Computed values

## regular Zn-O bonding site near the all-amorphous interface of HfO2 on InGaZnO4, 0.4 Å into the amorphous HfO2 from interface 1, total charge 0, reaction: Zn-O + H2O → Zn-OH + H-O
r²SCAN results
remark: one path at one site in one model; not checked against measurements
energy of the initial state relative to the neutral site alone and H2O in the gas: -0.61 eV
energy of the transition state relative to the neutral site alone and H2O in the gas: 0.77 eV
energy of the final state relative to the neutral site alone and H2O in the gas: -0.75 eV

## α-Al2O3, hydrogen-germanium pair (H_i–Ge_Al), charge +1, spin 1/2, about C1 symmetry, nucleus: O with 3 Al at 1.85 to 1.96 Å and 1 Ge at 2.14 Å, 2.14 Å from the atom with the most spin
HSE06 results
remark: this charge is never the stable one
principal ¹⁷O hyperfine value (smallest in size): -55.2 MHz
principal ¹⁷O hyperfine value (middle in size): -55.3 MHz
principal ¹⁷O hyperfine value (largest in size): -97.2 MHz
core-polarization part of the isotropic ¹⁷O hyperfine coupling: 10.5 MHz

## (Ca, Zr) co-doped layered hexagonal GaN with 8.33% Ca and 8.33% Zr on the cation sites, layers held flat, stress-free, one quasi-random Ga40Ca4Zr4N48 cell
HSE06 on r2SCAN+rVV10 geometries results
remark: this method missed its lab check
theoretical band gap (counting any defect levels): 2.4 eV

## zincblende GeSi (space group #216), ruthenium interstitial
r2SCAN with HSE06 band edges results
remark: a lower state may be missing
highest stable charge: 1 e
lowest stable charge: 0.00 e